* Ba3CaSbTe2Cl (Immm): DFT-r2SCAN (remark: doubtful: the cell and its end members may not have kept one structure) enthalpy of mixing ΔH_mix from the I4/mmm end members Ba₄SbTe₂Cl and Ca₄SbTe₂Cl 41.76 meV per atom
* BaCa₃ClSbTe₂ (No. 71): DFT-HSE06 (remark: doubtful: the cell and its end members may not have kept one structure) enthalpy of mixing ΔH_mix from the I4/mmm end members Ba₄SbTe₂Cl and Ca₄SbTe₂Cl 30.33 meV per atom